Computed values

formula, functional, remark, bond dissociation energy at 0 K [eV]
gas-phase dissociation BHMeCl → BMeCl + H, PBE0-D3(BJ)//ωB97X-D3(BJ), not checked against measurements, 4.25